Computed values

Q: What does HSE with spin-orbit coupling, exact exchange interpolated by composition give for strained GaIn₃Sb₄ with ε = −1%?
A: The height of the lowest X or L valley is 0.228 eV.

Task: estimate the HSE with spin-orbit coupling, exact exchange interpolated by composition result for strained GaIn₃As₄ with ε = −1.15%.
Answer: height of the lowest X or L valley 0.587 eV

Q: What does HSE with spin-orbit coupling, exact exchange interpolated by composition give for strained InSb with ε = −0.7%?
A: The height of the lowest X or L valley is 0.670 eV.

Task: estimate the HSE with spin-orbit coupling, exact exchange interpolated by composition result for Ga2In2As3P at +0.5% strain.
Answer: height of the lowest X or L valley 0.495 eV

Task: estimate the HSE with spin-orbit coupling, exact exchange interpolated by composition result for strained GaIn₃As₃P with ε = −2%.
Answer: height of the lowest X or L valley 0.433 eV

Task: estimate the HSE with spin-orbit coupling, exact exchange interpolated by composition result for strained AlIn₃Sb₄ with ε = +1.15%.
Answer: height of the lowest X or L valley 0.401 eV